Calculated properties

With r²SCAN-D4/SMD//B3LYP-D4 with 12 explicit outer waters, we obtain for the aqueous [TiF(OH)4(H2O)]⁻,H⁺/[TiF(OH)3(H2O)2]⁻ couple (one e⁻) (remark: the method's mean absolute error on like measurements is 0.30 V) a standard redox potential (vs. SHE) of -0.98 V.
Calculations on the one-electron reduction of aqueous [WOF4(H2O)]⁻ to [WF4(OH)2]²⁻ with LC-ωPBE-D3(BJ)/SMD//B3LYP-D4 with no outer waters and a literature proton hydration energy (remark: the same calculation in ωB97M-V/SMD missed its lab check; the method's mean absolute error on like measurements is 0.44 V) yield a standard redox potential (vs. SHE) of -1.29 V.